Calculated properties

rutile tin(IV) oxide(100) surface (P42/mnm, #136), 9.5 Å slab; PBE+D3(BJ) (remark: doubtful: it includes the strain energy of another functional's geometry); γ_surf: 1.46 J/m2
palladium(111) surface (Fm-3m, #225), 20.5 Å slab; EAM (force field); γ_surf: 1.22 J/m2 [experimental value: Pd (fcc, Fm-3m): mean surface energy = 2.1 J/m²]